Calculated properties

RhPd4Zn5 (P4/mmm) by r2SCAN → N(E) within ~0.4 eV of E$_F$ 0.261 states/eV per atom
SnAg$_3$ (Pm$\bar{3}$m), Au incorporated on the Ag sublattice (AuAg), substitution level 1/24 by HSE06 (remark: doubtful) → N(E) within ~0.4 eV of E$_F$ 0.250 states/eV per atom
TaMo8 (I4/mmm) by optB88-vdW → N(E) within ~0.4 eV of E$_F$ 0.617 states/eV per atom
Si$_5$C$_3$ (P3m1), neutral C interstitial (C$_{\mathrm{i}}$), 32-atom host supercell by r2SCAN → N(E) within ~0.4 eV of E$_F$ 0.129 states/eV per atom
ZnNiCoZr (I$\bar{4}$m2) by r2SCAN (remark: doubtful: the cells may differ in a second way, such as a distortion that only some of them made, so their differences needn't come from the stated change) → N(E) within ~0.4 eV of E$_F$ 0.678 states/eV per atom
AlFe$_8$ (I4/mmm) by r²SCAN+rVV10 → N(E) within ~0.4 eV of E$_F$ 0.696 states/eV per atom, electron spin polarization in an energy window around E$_F$ -48.93 %, highest spin magnetic moment among all atomic sites 2.720 μB
HfTi2AlN (Cmcm), neutral B interstitial, 30-atom cell by r2SCAN → N(E) within ~0.4 eV of E$_F$ 0.509 states/eV per atom
ordered Si$_{0.25}$Ge$_{0.75}$S (Cm) by PBEsol+D3(BJ) → N(E) within ~0.4 eV of E$_F$ 0.056 states/eV per atom
AuV$_{12}$Si$_3$ (Pmmm), Fe incorporated on the vanadium sublattice (Fe$_{\mathrm{V}}$) (site 4 of 5), substitution level 1/24 by r2SCAN → N(E) within ~0.4 eV of E$_F$ 1.059 states/eV per atom
TiIrCo4 (F-43m), Nb substituting for Ti, 25% Nb by r2SCAN (remark: doubtful) → N(E) within ~0.4 eV of E$_F$ 0.965 states/eV per atom, electron spin polarization in an energy window around E$_F$ -49.49 %, total spin magnetic moment of the cell 28.56 μB, highest spin magnetic moment among all atomic sites 1.934 μB
4Hc-TaSe$_2$, Sn incorporated on the Se sublattice (SnSe) (site 1 of 4), substitution level 1/24 by rVV10 → N(E) within ~0.4 eV of E$_F$ 0.665 states/eV per atom
ZnV$_4$C$_2$S (P$\bar{6}$m2), neutral Zn vacancy (Vac$_{\mathrm{Zn}}$), 32-atom host supercell by LDA → N(E) within ~0.4 eV of E$_F$ 0.688 states/eV per atom
SnMo$_3$Nb$_3$Ge (R3), neutral antisite Ge on the Mo sublattice (GeMo), 32-atom host supercell by PBEsol → N(E) within ~0.4 eV of E$_F$ 0.565 states/eV per atom
hexagonal Mn$_3$Ge by r2SCAN → N(E) within ~0.4 eV of E$_F$ 0.694 states/eV per atom, electron spin polarization in an energy window around E$_F$ -28.21 %, highest spin magnetic moment among all atomic sites 3.544 μB; vs measured: ordered moment = 2.4 μB (D0_19, for Mn, 77 K, composition Mn3.4Ge)
La$_4$Si$_2$Sb (I$\bar{4}$2d), Cu incorporated on the Si sublattice (CuSi), substitution level 1/8 by HSE06 → N(E) within ~0.4 eV of E$_F$ 0.612 states/eV per atom
Hf$_3$Si$_2$ (P4/mbm) by HSE06 → N(E) within ~0.4 eV of E$_F$ 0.506 states/eV per atom